Calculated properties

At the DFT (LDA) level, ScHf3Zr2 [P-62m] shows a density of states N(E) averaged over approximately EF ± 0.2 eV of 0.707 states/eV per atom.